Simulation summary

According to r²SCAN+rVV10, rearranged bare C54-TiSi2(001) carrying 3.8 adsorbed S per nm² (periodic surface cell, 1.57 nm² in area) (remark: a rebuilt layer, which a real surface needn't reach; from a provisional projection) has a mean ICOHP of the intact back bonds to Si, Ti before the modification (surface Si bonded to 1 S of the added atoms) of -2.76 eV and a mean ICOHP of the intact back bonds to Si, Ti after the modification (surface Si bonded to 1 S of the added atoms) of -2.39 eV.